Calculated properties

Ti2Ga3Al3 (space group Pmmm) | r²SCAN | shear modulus 60.3 GPa | modulus of elasticity 154 GPa | Poisson's ratio (μ) 0.27 | crystal density 5.24 g/cm³ | B 113 GPa | universal elastic anisotropy index 0.06
Mn2RuRh (space group P4/mmm) | r²SCAN | atomic volume 13.6 Å^3/atom
InPt3Pd3 (space group P63/m) | r²SCAN | atomic volume 15.7 Å^3/atom
AlZn5Ni6 (space group P2/m) | r²SCAN | electronic density of states at the Fermi level N(E_F) 0.29 per eV per atom
C14H8MnN8 (space group C2/c) | r2SCAN+rVV10 | Mn 3d electron count per atom (filled states) 5.2 | Mn 3d-band center vs. VBM (occupied states) -1.79 eV | C 2p electron count per atom (filled states) 2.4 | C 2p-band center vs. VBM (occupied states) -5.87 eV | N 2p electron count per atom (filled states) 3.5 | N 2p-band center vs. VBM (occupied states) -4.76 eV
In3RhLa3Si2 (space group P-62m) | r²SCAN | PDOS(E_F) of lanthanum 5d orbitals per eV per atom of La 0.48 | PDOS(E_F) of lanthanum 4f orbitals per eV per atom of La 0.047 | PDOS(E_F) of rhodium 4d orbitals per eV per atom of Rh 0.18 | PDOS(E_F) of indium 5s orbitals per eV per atom of In 0.008 | PDOS(E_F) of indium 5p orbitals per eV per atom of In 0.14 | PDOS(E_F) of silicon 3p orbitals per eV per atom of Si 0.070
Pd8V2Ta (space group C2/m) | r²SCAN | NN V–Pd separation 2.65 Å | first-neighbor distance r(Pd–Pd) 2.72 Å | NN Ta–Pd separation 2.74 Å
Ac3Ta2N5S2 (space group I4/mmm) | r2SCAN + SOC | hole-band spin splitting 0.00 meV | valence-band spin-splitting coefficient α 0.00 eV Å | spin-orbit-induced spin splitting in the conduction band 0.00 meV | CB spin-splitting coefficient α 0.00 eV Å
Au2Ag4Sr (space group Cmmm) | r²SCAN | D(E_F) with spin-orbit interaction 0.33 per eV per atom
Ti8PdSi2Sb4 (space group I-42m) | r²SCAN | D(E_F) with spin-orbit interaction 0.79 per eV per atom
RuLiRbF6 (space group P312) | r²SCAN | atomic volume 16.3 Å^3/atom
Pu2RbF8 (space group C2/m) | r2SCAN+U | net magnetic moment μ 0.82 μB/atom
Pt7TiCa2P3 (space group I-4m2) | r²SCAN | Ti quadrupolar coupling magnitude 2.24 MHz | highest ν_NQR(Ti) 0.479 MHz
La3CuO6 (space group Cmc21) | r²SCAN | Curie point T_c 29 K | magnetic transition temperature (MFA) 42 K | Weiss temperature 42 K | energy width of the spin-wave spectrum 21 meV | quadratic spin-wave dispersion coefficient 49 meV Å² | magnetic exchange stiffness (A_ex) 0.25 pJ/m
Ag3LaF12 (space group R-3c) | r²SCAN | Bader partial charge averaged over Ag sites 1.53 e | Bader partial charge averaged over La sites 2.44 e | Bader partial charge averaged over F sites -0.59 e
KCrOsO6 (space group P312) | r²SCAN | net magnetic moment μ 0.00 μB/atom